First-principles data

At the PBEsol level, HgIn [R-3m] (-2.4% biaxial strain in the (0001) plane) (remark: without LO-TO splitting) shows a highest phonon wavenumber at q = 0 (without LO–TO splitting) of 135 cm⁻¹.